Computed values

formula	symmetry	system	method	remark	result
Hf3Ti3CN2	P31m	-	r2SCAN	-	E_f -1.15 eV atom⁻¹
VNi5	Cmmm	-	MEAM (force field)	doubtful: it relaxed to a cell whose proportions differ from the given one's by over 8%; without LO-TO splitting	highest phonon wavenumber at q = 0 (without LO–TO splitting) 470 1/cm
Nb2CN	P-3m1	+0.75% biaxial strain in the (10-10) plane	PBEsol	-	mean atomic volume 10.8 Å3/atom
FePbGe	Pbcm	-	rSCAN	-	calculated bandgap energy 0.00 eV